* gaseous TaClBr, name: bromochlorotantalum: ωB97M-V//ωB97X-D3(BJ) (remark: a ground state's spin is unsure) Ta 6s character of the added electron's orbital in the geometry-optimised anion 61 %, Ta 5d character of the added electron's orbital in the geometry-optimised anion 35 %, root-mean-square orbital radius r_rms of the excess electron (relaxed anion) 2.1 Å
* CCCCC* → CCCC* + C* on Si-terminated tetragonal WSi2(112): harmonic transition-state theory on r2SCAN+rVV10//rev-vdW-DF2 (remark: the same calculation in rev-vdW-DF2 missed its lab check on barriers; the surface itself rearranges; the saddle has no imaginary mode on a rigid slab) base-10 logarithm of the forward reaction rate constant in s⁻¹ at 200 °C -6.6, base-10 logarithm of the forward reaction rate constant in s⁻¹ at 300 °C -3.1, base-10 logarithm of the forward reaction rate constant in s⁻¹ at 400 °C -0.6, log10 of the site-normalized backward rate constant in s⁻¹ at unit coverages, 300 °C 4.8
* an adlayer of OH on Si-terminated PtSi(011) (axes b < a < c), 1.58 nm² cell: rev-vdW-DF2 (remark: the surface itself rearranges; lies above a mixture of thinner and denser layers in rev-vdW-DF2; may be far too high, as forms that rebuild the surface were set aside) work function of the adsorbate-covered surface at 10.8 per nm² 4.49 eV, adsorbate Bader charge, averaged over the adlayer, at 10.8 adsorbates/nm² -0.79 e, work function of the adsorbate-covered surface at 12.0 per nm² 5.03 eV, adsorbate Bader charge, averaged over the adlayer, at 12.0 adsorbates/nm² -0.77 e
* romarchite (tin monoxide), Hf on the Sn site (Hf_{Sn}): DD-RSH-CAM (remark: this charge state isn't settled) r_min(Hf–O), charge state q = +2 2.02 Å, off-centre displacement of the Hf atom at charge +2 0.17 Å, r_min(Hf–O), charge state q = +1 2.04 Å, off-centre displacement of the Hf atom at charge +1 0.25 Å
* a-C:H (36 at.% H, C96H54), one NO molecule, solute at rest in its lowest-energy site in one amorphous cell, centred 1.66 Å from the nearest atom of the solute-free host, minimum solute–host separation r(O–H) = 1.96 Å: r2SCAN+rVV10 (remark: the glass is a bond-switching model; the search can miss sites where the gas takes an electron or reacts) ω_harm of the guest (highest mode, fixed host) 1720 cm⁻¹, 2nd largest harmonic wavenumber of the guest species with the host immobilized 340 cm⁻¹, 3rd highest harmonic vibrational wavenumber of the guest in the rigid glass 230 cm⁻¹, ω_harm of the guest (4th highest mode, fixed host) 180 cm⁻¹, ω_harm of the guest (5th highest mode, fixed host) 140 cm⁻¹, ω_harm of the guest (6th highest mode, fixed host) 100 cm⁻¹
* decomposition of adsorbed CH2NH2 to adsorbed CH2 and adsorbed NH2 on Al/Ni-terminated NiAl(110): optB88-vdW//rev-vdW-DF2 (remark: not checked against measurements) surface reaction energy ΔE, each adsorbate in its own cell 0.09 eV
* CuAu-ordered GaAlAs2, Pb on the Al site (Pb_{Al}), alloy with ordered site occupancies: r²SCAN net atomic charge of Pb from Bader analysis, defect charge state +1 0.61 e, net atomic charge of Pb from Bader analysis, defect charge state 0 0.59 e, net atomic charge of Pb from Bader analysis, defect charge state -1 0.58 e
* isolated neutral As–Te atom pair, lowest electronic state found, relative to the separated-atom limit: scalar-relativistic LDA (remark: not checked against measurements) two-body interaction energy at 0.8 Å separation 505.0 eV, two-body interaction energy at 0.9 Å separation 307.9 eV, two-body interaction energy at 1 Å separation 192.0 eV, two-body interaction energy at 1.1 Å separation 122.9 eV, two-body interaction energy at 1.2 Å separation 80.03 eV, two-body interaction energy at 1.3 Å separation 52.22 eV
* Y_Se point defect in suspended monolayer 2H-MoSe2: rev-vdW-DF2 (remark: such values missed their lab check) (+1/0) thermodynamic transition level above the valence band edge 0.21 eV, (+1/0) thermodynamic transition level below the conduction band edge 1.29 eV, Fermi-level position of the +1/0 charge-state transition, with the vacuum level as zero -5.33 eV, (0/−1) thermodynamic transition level above the valence band edge 1.15 eV, (0/−1) thermodynamic transition level below the conduction band edge 0.35 eV, Fermi-level position of the 0/-1 charge-state transition, with the vacuum level as zero -4.39 eV
* pristine Cu(100), ordered monolayer of the sulfonic acid C18H38O3S (R-SO3H → RSO3* + ½ H2, R = octadecyl), molecules packed at 4.51 per nm², 2 to a cell: optB88-vdW on rev-vdW-DF2 geometries (remark: this kind of calculation missed its lab check; such changes were mostly too negative; noisy by about 0.05 eV) work function shift ΔΦ on coating -1.14 eV
* Si(100)-(2×1), with one H on each dimer atom, TiI4 adsorbed, 1.18 nm² cell: optB88-vdW//r2SCAN+rVV10 (remark: not checked against measurements) energy change on adsorption of the intact molecule (negative if bound) -0.62 eV
* gallium arsenide in F-43m, S_As at the As core of the 30° Shockley partial dislocation, Burgers vector 1/6⟨112⟩, line along ⟨110⟩, glide plane (111), core structure: glide set, with its core atoms paired along the line, one defect per 16.0 Å of line: HSE06 on r2SCAN geometries (remark: the same calculation in r2SCAN missed its lab check in Si; includes the potential of a charged line, which depends on the cell) Eb to the dislocation (Eb > 0 attractive), EF − E_VBM = 0.12 eV 0.10 eV, Eb to the dislocation (Eb > 0 attractive), EF − E_VBM = 0.93 eV 1.31 eV